Computed values

Compound  Space group  Case  Functional  Result
ZnLaPO  P4/nmm  -  r²SCAN  energy of formation -2.1 eV per atom
NaCr3Se5  Cmcm  -  r²SCAN  shear modulus 32 GPa; Young's modulus 83 GPa
PdSiS3  Pmma  -  HSE06  calculated band gap 2.1 eV
LiBaInP2  P21/c  -  HSEsol  calculated band gap 1.6 eV
MnSHBr  Pmn2_1  -  r²SCAN+rVV10  bulk modulus 44 GPa
ZnMn  P4/mmm  nonmagnetic calculation  r²SCAN  energy of formation 0.5 eV per atom
Ba3SrCu2Se4  P21/m  -  r²SCAN  density 5.10 g/cm³; energy above competing phases 63 meV/atom; cohesive energy 4.43 eV/atom; states at Fermi level 0.06 per eV per atom
Ga2Pt2Te5  P-3m1  -  r²SCAN+rVV10  volume 26 Å³ per atom
Fe10ZnLi9Se12S8  I-4  -  r²SCAN+U+rVV10  volume 22 Å³ per atom
Zn3O2Se  Cmc2_1  -  r²SCAN+rVV10  net moment 0.0 μB per atom
BaBiSnF7  P-1  -  r²SCAN  density 5.95 g/cm³; energy above competing phases 30 meV/atom; cohesive energy 4.39 eV/atom
SrCsH3  Pm-3m  -  diffusion Monte Carlo on cohesion (with LDA's fixed nodes)  cohesive energy by diffusion Monte Carlo 2.35 eV per atom